1. single Co adatom on Ru(0001) with Pd in a quarter of its top layer: DFT (PBEsol) (remark: the same calculation in r2SCAN+rVV10 missed its lab check on metal adatoms; the added element's arrangement is assumed) adatom binding energy relative to the free atom (negative = bound) -4.892 eV
2. fluorinated wurtzite ZnO (10$\bar{1}$0) surface with an F coverage of 11.9 nm⁻², ligand transfer F* + MoO2Cl2 → Cl* + MoO2FCl, which hands Cl to a top Zn atom (originally bonded to 4 F and 1 O), periodic surface cell, 1.34 nm² in area: rev-vdW-DF2//r²SCAN+rVV10 (remark: not checked against measurements; other bonds change too; the surface is metastable, as it has a lower form) E$_{ads}$ before reaction (negative = bound) -0.64 eV, overall reaction energy, separated reactants to separated products -0.48 eV, final-state energy before desorption, relative to the separated reactants -0.22 eV
3. amorphous indium-zinc oxide (1:3 In:Zn), O atom (bonded to 2 In and 2 Zn; 3.14 Å from the defect) at an O vacancy (charge 0; the missing O was bonded to 2 In and 2 Zn; nearest metals Zn at 1.8 Å, In at 2.2 Å, In at 2.2 Å, Zn at 2.4 Å and Zn at 3.1 Å): DFT (r2SCAN) (remark: not checked against measurements; a learned potential made the glass; it may ionize in a larger cell; with the core hole its sign may differ) initial-state oxygen 1s core-electron binding energy minus its mean value in the film without defects 0.26 eV, initial-state O 1s core-level binding energy shift relative to the same atom in the defect-free structure 0.10 eV
4. atomic I coadsorbed with a pre-existing C adlayer (9.3 atoms nm⁻²) on Al-terminated Al$_{3}$Ta(110), slab area 1.4 × 10⁻¹⁴ cm² per cell: optB88-vdW//rev-vdW-DF2 (remark: the same calculation in rev-vdW-DF2 missed its lab check on clean surfaces; the surface itself rearranges; the layer has a lower arrangement that the search missed; the search may have missed a lower arrangement of the layer; may include a further rebuilding of the surface) adsorption energy E$_{ads}$ (negative = bound) -3.64 eV
5. hydrogen transfer from cyclo[C(CH$_{2}$)CHCHCHCH]* to the Si-terminated ZrSi$_{2}$(021) surface (axes c < a < b), giving cyclo[C(CH$_{2}$)CCHCHCH]* + H*: r²SCAN+rVV10//rev-vdW-DF2 (remark: the same calculation in rev-vdW-DF2 missed its lab check) reaction barrier measured from the adsorbed reactant 0.87 eV, E$_{TS}$ − E(gas-phase reactant) -1.72 eV
6. wurtzite aluminum nitride, substitutional Pt impurity at the Al site (Pt$_{\mathrm{Al}}$), charge -1, spin 1, about Cs symmetry, nucleus: Al with 4 N at 1.89 to 1.90 Å, 4.95 Å from the atom with the most spin: DD-PBE0 on HSE06 geometries ²⁷Al quadrupolar coupling constant 1.37 MHz, local spin population from Voronoi analysis 0.007 electrons
7. zinc-blende indium(III) phosphide (F$\bar{4}$3m, no. 216), In antisite on the P site (In$_{\mathrm{P}}$), ground-state configuration in each charge state: DFT (r2SCAN) relaxation volume of the defect with charge -1, electron chemical potential at the VBM 18.6 Å^3, relaxation volume in charge state -1 with the Fermi level at the conduction band minimum 4.9 Å^3, strain derivative of the defect formation energy, dE_f/dε, for biaxial tension in the (001) plane, q = -1, E$_{F}$ at the VBM -72 meV/%, strain sensitivity of the defect formation energy under [110] uniaxial tensile stress, signed minimum over orientations (q = -1, Fermi level at VBM) -36 meV/%, max ∂E$_{form}$/∂ε for [110] uniaxial stress, tension positive, maximum taken over orientations, charge state q = -1, ε$_{F}$ = VBM -36 meV/%
8. amorphous In-Ga-Zn oxide (In:Ga:Zn = 10:1:1), In atom (with a share of the trapped electrons; neighbours O at 2.08, 2.17 and 2.19 Å; nearest metal In at 2.93 Å; 2.66 Å from the defect) at interstitial H (charge -1; as a hydroxyl; nearest metals In at 2.6 Å, In at 2.6 Å, In at 2.7 Å, In at 2.8 Å and In at 3.1 Å): DFT (r2SCAN) (remark: such values missed their lab check, which had only other elements; a learned potential made the glass; it may ionize in a larger cell; metals trap two of the electrons, and in HSE06 such forms are almost never as stable as charge +1) ¹¹⁵In NMR quadrupolar coupling parameter C_Q -356 MHz, asymmetry parameter η of the electric field gradient tensor 0.15
9. monoclinic zirconium oxide, Ta-Y pair (Ta$_{\mathrm{Zr}}$–Y$_{\mathrm{Zr}}$), ground-state configuration in each charge state: hybrid DFT (HSE06) (remark: the supercell may bias an open shell's anisotropy; its two charges lie on unlike sites or axes; not checked against measurements) thermodynamic transition level ε(0/-1) relative to the valence band maximum at a hydrostatic volumetric strain of -1.5% 4.828 eV, thermodynamic transition level ε(0/-1) relative to the valence band maximum at a hydrostatic volumetric strain of +1.5% 4.773 eV, CTL (0/-1) referenced to the valence band edge, -2% in-plane biaxial strain on (001) 4.964 eV, CTL (0/-1) referenced to the valence band edge, +2% in-plane biaxial strain on (001) 4.673 eV, thermodynamic transition level ε(0/-1) relative to the valence band maximum, uniaxial stress along [100] giving -1% strain 4.837 eV, thermodynamic transition level ε(0/-1) relative to the valence band maximum, uniaxial stress along [100] giving +1% strain 4.744 eV
10. platinum dialuminide (PtAl$_{2}$) (Fm$\bar{3}$m, no. 225), vacancy-assisted Pd migration, replacing aluminum, with an aluminum-site vacancy as its partner: PBEsol on r²SCAN geometries (remark: not checked against measurements) vacancy–solute binding energy, positive for attraction 0.58 eV
11. interstitial H near the interface of amorphous Al2O3 on ZnO(11-20), 2.7 Å into the amorphous Al2O3 from interface 1, bonded to 1 O at charge +1, bonded to 2 Al at charge -1: TASK (remark: one site in one model; a metastable level in HSE06; not converged with the cell's size; the same calculation in HSE06 missed its lab check) Fermi level position above the ZnO VBM where the stable charge state changes between 0 and -1 0.27 eV
12. the transition state of the gas-phase reaction Hf(CH3)2Cp2 + HOSiH2OSiH2OH → Hf(OSiH2OSiH2OH)(CH3)2Cp + CpH, singlet path, step 2 of 2; path: direct proton transfer from the second OH; second reactant: a molecular model of a pair of neighbouring silanols; surface modeled: silica: ωB97X-D3(BJ) modulus of the imaginary frequency ω‡ 819 cm^-1, hafnium–oxygen interatomic distance for the additional bond joining the reactants 2.25 angstrom, Mayer bond order (MBO) of the additional Hf–O bond linking the reactants 0.44, sum of Hirshfeld charges on the atoms of the first reactant 0.20 e
13. HfSe$_{2}$/CdCl$_{2}$ heterostructure (HfSe$_{2}$ bottom, CdCl$_{2}$ top), layers parallel, AbC CaB stacking, sites labeled bottom to top, uppercase for anions and lowercase for cations, strained to the same lattice parameter: DFT (LDA) (remark: not checked against measurements) E − E(AbC AbC) 54.79 meV per unit cell, interlayer distance between facing atomic planes 3.564 angstrom, electrostatic potential of the top vacuum region relative to the bottom one 92.4 mV
14. (111)-oriented germanium in which every top surface atom carries one H atom, etch step (*Ge)SiH2(OH) + HF(g) → *GeH + SiH2F(OH)(g) (HF breaking the last Si-Ge back bond), simulation box with 1.25 nm² in-plane area: HSE06-D3(BJ)//r²SCAN+rVV10 with a CCSD(T) cluster correction (remark: not checked against measurements) adsorption energy E$_{ads}$ before reaction (negative = exothermic) -0.36 eV, overall reaction energy (isolated reactants to isolated products) -1.09 eV, adsorbed product complex energy with respect to the isolated reactants -1.30 eV, energy required to desorb the volatile reaction product 0.22 eV
15. amorphous In-Ga-Zn oxide (In:Ga:Zn = 1:1:2), O atom (bonded to 1 Ga and 2 Zn; 3.35 Å from the defect) at interstitial H (charge -1; as a hydroxyl; nearest metals Ga at 2.3 Å, Ga at 2.4 Å, In at 2.8 Å, In at 2.8 Å and Zn at 2.9 Å): HSE06 on r²SCAN geometries (remark: such values missed their lab check; a learned potential made the glass; it may ionize in a larger cell; metals trap two of the electrons, and in HSE06 such forms are almost never as stable as charge +1; includes a lasting rearrangement of the glass) nuclear quadrupole coupling constant C_Q of ¹⁷O 4.77 MHz
16. reorganized amorphous Al$_{2}$O$_{3}$ surface with fluorine after HF adsorption to a coverage of 7.2 nm⁻², periodic surface cell, 1.11 nm² in area: r²SCAN+rVV10 (remark: a rebuilt layer, which a real surface needn't reach; one patch of a glass that a learned potential made) average Bader atomic charge before the modification, for lifted surface Al bonded to 2 of the added F 2.59 e, mean Bader charge after the modification, lifted surface Al bonded to 2 F of the added atoms 2.62 e